Crystal & Symmetry & Case & Method & Remark & Result \\
\hline
boron-doped amorphous silica (4 B per 15 Si, Si30B8O72 supercell) & - & reaction B-O + HF → B-F + H-O of one molecule with one B-O bond, min. found across such bonds & r2SCAN+rVV10 & this method missed its lab check on reaction energies; the glass is a bond-switching model & ΔrE relative to the infinitely separated molecule and glass, negative if exoergic -1.04 eV \\
gaseous CrF5 & - & name: chromium pentafluoride & binary-encounter-Bethe (BEB) theory on Hartree-Fock orbitals with an ωB97M-V threshold & not checked against measurements; Hartree-Fock's electronic state may differ from DFT's & ionization rate constant Kiz for Maxwellian electrons at Te = 2 eV 1.2e-17 m³/s; ionization rate constant Kiz for Maxwellian electrons at Te = 3 eV 2.1e-16 m³/s; ionization rate constant Kiz for Maxwellian electrons at Te = 5 eV 2.7e-15 m³/s; ionization rate constant Kiz for Maxwellian electrons at Te = 10 eV 2.5e-14 m³/s \\
the gas-phase ion-pair formation e⁻ + TaCl5(py) → TaCl4(py)⁺ + Cl⁻ + e⁻ & - & py: pyridine & r2SCAN-D4//ωB97X-D3(BJ) & not checked against measurements & thermodynamic energy threshold E_thr at 0 K 6.58 eV \\
diamond cubic Si & Fd-3m & Pt on Si's site next to interstitial H, net spin 1 μB at charge 0 and 0 μB at charge -1 & r2SCAN + one-dimensional multiphonon theory with HSE06 coupling & the spin is unsure; the carrier changes its orbital on the way; from an extrapolated curve; other routes probably dominate; such values missed their lab check badly, and real capture can be far faster & σp (direct multiphonon, 300 K, q = -1) 1.5e-19 cm² \\